First-principles data

- monoclinic NiWO$_4$(001) surface, t$_{film}$ = 9.8 Å: HSEsol (remark: not the ground state) magnetic moment 0.33 μB per atom
- LiBiI4 in Imma, (110) surface, 9.4 Å film: PBEsol electron affinity 4.33 eV